{"compound": "Ru(tmm)(CO)3 adsorbed on Ru(10-11)", "system": "tmm: trimethylenemethane", "method": "RPBE//rev-vdW-DF2", "remark": "the same calculation in rev-vdW-DF2 missed its lab check on binding energies", "harmonic free energy of adsorption at 10 Pa (200 °C) [eV]": -0.30, "harmonic free energy of adsorption at 10 Pa (300 °C) [eV]": 0.01, "harmonic free energy of adsorption at 10 Pa (400 °C) [eV]": 0.32}
{"compound": "MoOI2 adsorbate on Mo(321)", "method": "rev-vdW-DF2", "remark": "this method missed its lab check on binding energies; a bond is so stretched that an adsorbate may be little more than its pieces; some starts fell apart, so it may be short-lived", "harmonic free energy of adsorption at 10 Pa (200 °C) [eV]": -5.95, "harmonic free energy of adsorption at 10 Pa (300 °C) [eV]": -5.65, "harmonic free energy of adsorption at 10 Pa (400 °C) [eV]": -5.35}
{"compound": "SiBr4 adsorbed on Si-terminated hexagonal MoSi2(10-11)", "method": "rev-vdW-DF2", "remark": "this method missed its lab check on binding energies", "harmonic free energy of adsorption at 10 Pa (200 °C) [eV]": 0.74, "harmonic free energy of adsorption at 10 Pa (300 °C) [eV]": 1.00, "harmonic free energy of adsorption at 10 Pa (400 °C) [eV]": 1.24}
{"compound": "CF3CHO adsorbate on Ir(211)", "method": "RPBE//rev-vdW-DF2", "remark": "the same calculation in rev-vdW-DF2 missed its lab check on binding energies", "harmonic free energy of adsorption at 10 Pa (200 °C) [eV]": 0.36, "harmonic free energy of adsorption at 10 Pa (300 °C) [eV]": 0.64, "harmonic free energy of adsorption at 10 Pa (400 °C) [eV]": 0.92}
{"compound": "AlH(CH3)2* on Al-terminated RuAl(100)", "method": "r2SCAN+rVV10//rev-vdW-DF2", "remark": "the same calculation in rev-vdW-DF2 missed its lab check on binding energies", "harmonic free energy of adsorption at 10 Pa (200 °C) [eV]": -0.79, "harmonic free energy of adsorption at 10 Pa (300 °C) [eV]": -0.50, "harmonic free energy of adsorption at 10 Pa (400 °C) [eV]": -0.22}
{"compound": "CH4 adsorbed on RhSi(011) (MnP type, b < a < c setting) with Si termination", "method": "rev-vdW-DF2", "remark": "this method missed its lab check on binding energies", "harmonic free energy of adsorption at 10 Pa (200 °C) [eV]": 0.66, "harmonic free energy of adsorption at 10 Pa (300 °C) [eV]": 0.81, "harmonic free energy of adsorption at 10 Pa (400 °C) [eV]": 0.96}
{"compound": "AlH3(N(CH3)3)(ads) on Co(0001)", "method": "optB88-vdW//rev-vdW-DF2", "remark": "the same calculation in rev-vdW-DF2 missed its lab check on binding energies", "harmonic free energy of adsorption at 10 Pa (200 °C) [eV]": -1.44, "harmonic free energy of adsorption at 10 Pa (300 °C) [eV]": -1.18, "harmonic free energy of adsorption at 10 Pa (400 °C) [eV]": -0.92}
{"compound": "Al(C2H5)Cl2* on Al-terminated Al3Ta(110)", "method": "rev-vdW-DF2", "remark": "this method missed its lab check on binding energies", "harmonic free energy of adsorption at 10 Pa (200 °C) [eV]": -0.70, "harmonic free energy of adsorption at 10 Pa (300 °C) [eV]": -0.42, "harmonic free energy of adsorption at 10 Pa (400 °C) [eV]": -0.15}